Calculated properties

formula, symmetry, theory, formation energy from the elements [eV per atom]
ErMgNi, P-62m, r²SCAN, -0.28
GdCuHg7Zn7Se8S8, Cm, r²SCAN+rVV10, -0.61
ScAl3F12, R-3c, r²SCAN, -3.94
HfGeS, P4/nmm, revTPSS, -1.19